First-principles data

Calculations on N adsorbed on clean InP(110), coverage 4.1 nm⁻² (1.47 nm² supercell) with r²SCAN+rVV10 (remark: a rebuilt layer, which a real surface needn't reach; this method missed its lab check on level shifts) yield a valence band maximum of the slab's upper half relative to vacuum of -5.07 eV and a LUMO energy of the top half of the slab with respect to the vacuum level of -3.89 eV.
Calculations on clean hexagonal La<sub>2</sub>O<sub>3</sub>(0001) after uptake of 3.3 HF/nm² (1.20 nm² supercell) with r²SCAN+rVV10 (remark: a rebuilt layer, which a real surface needn't reach) yield a valence band maximum of the slab's upper half relative to vacuum of -4.54 eV and a LUMO energy of the top half of the slab with respect to the vacuum level of -1.05 eV.
With r²SCAN+rVV10, we obtain for the (1-102) surface of α-Al<sub>2</sub>O<sub>3</sub> with 6.6 HBr per nm² adsorbed on the clean surface (1.22 nm² supercell) (remark: a rebuilt layer, which a real surface needn't reach) a valence band maximum of the slab's upper half relative to vacuum of -7.27 eV and a LUMO energy of the top half of the slab with respect to the vacuum level of -2.47 eV.
With r²SCAN+rVV10, we obtain for α-quartz SiO2(10-10) with 7.6 vicinal silanols per nm², after replacing 2.3 OH per nm² by Cl (1.31 nm² supercell) a valence band maximum of the slab's upper half relative to vacuum of -8.28 eV and a LUMO energy of the top half of the slab with respect to the vacuum level of -1.29 eV.
Calculations on F-passivated Si(111) slab, one F per top Si atom, with 3.5 F per square nanometre adsorbed on it (1.15 nm² supercell) with r²SCAN+rVV10 (remark: a rebuilt layer, which a real surface needn't reach; this method missed its lab check on level shifts) yield a valence band maximum of the slab's upper half relative to vacuum of -6.59 eV and a LUMO energy of the top half of the slab with respect to the vacuum level of -5.27 eV.
With HSE06//r²SCAN+rVV10, we obtain for fluorinated anatase TiO2(001), with 4.7 terminal F per nm², after adsorbing 1.6 HF per nm² (1.28 nm² cell) (remark: a rebuilt layer, which a real surface needn't reach) a valence band maximum of the slab's upper half relative to vacuum of -9.10 eV and a LUMO energy of the top half of the slab with respect to the vacuum level of -5.18 eV.
With r²SCAN+rVV10, we obtain for initially bare α-MoO3(010), after replacing 1.5 O per nm² by S (1.29 nm² supercell) (remark: the slab may be too thin) a valence band maximum of the slab's upper half relative to vacuum of -8.14 eV and a LUMO energy of the top half of the slab with respect to the vacuum level of -6.20 eV.